Simulation summary

triclinic C₁₄H₁₂N₂O₄ (P-1)
functional: rVV10
remark: doubtful
effective mass of electrons: 3.40 mₑ

orthorhombic Sc₃Hf₂TiIr₆ (Cmmm)
functional: DFT (PBEsol)
calculated bandgap: 0.00 eV

tetragonal carbon dioxide (P4₂/mnm), P = 6 GPa
functional: r²SCAN+rVV10
calculated bandgap: 7.21 eV

trigonal Hf₃CoNi₂Si₃ (P3m1)
functional: rSCAN
remark: doubtful
DOS within ~0.2 eV of EF: 0.534 states/eV per atom

InGa4AlAs6 (Pmm2)
functional: DFT (PBEsol)
cell volume per atom: 23.6 Å^3/atom

tetragonal Zr₂PdCu (P4/mmm), under uniaxial strain of +2% in the [110] direction
functional: PET-OMAD-S (machine-learned potential)
remark: doubtful: it relaxed to a cell whose proportions differ from the given one's by over 8%
cell volume per atom: 17.4 Å^3/atom

tetragonal Pu₂Pt₂Sn (P4/mbm)
functional: LDA (VWN)
net magnetic moment μ: 2.03 Bohr magnetons per atom

Zr3WSe8 (R-3m)
functional: TM
DOS within ~0.4 eV of EF: 0.447 states/eV per atom